1. Si(111) surface covered with adsorbed chlorine, reaction SiH4(g) + Cl* → H* + SiH3Cl(g) (exchange with a surface group; the two bonds swap partners) at a surface Si atom, 1.15 nm² cell: r²SCAN+rVV10 new H-Si bond length in the product 1.49 Å
2. otherwise clean Si(001)-2×1, reaction SiH3* → SiH2* + H* (decomposition of an adsorbed fragment; the group's H moves to a surface Si atom that is three or more bonds from its site, and its Si atom bonds to a surface Si atom that is two bonds from its site) at the two atoms of one dimer (Ge-SiH3 and Ge-H), 2.36 nm² cell: r²SCAN+rVV10 (remark: a bare dimer is flat rather than buckled in some state) new H-Si bond length in the product 1.49 Å, bond distance of the new Si-Si bond in the product state 2.40 Å
3. model SiOCH: methylated a-SiO2, 2.8 Si-CH3 nm⁻², 1.4 OH nm⁻², reaction C5HF6O2* + H2 → Hhfac + H* at a full inhibitor layer of hexafluoroacetylacetone (enol) (bound by Hhfac + OH* → C5HO2F6* + H2O; 0.7 per nm²), 1.45 nm² cell: r²SCAN+rVV10 (remark: one patch of a glass that a learned potential made; the slab may have a lower form) newly formed H-Si bond length in the product 1.47 Å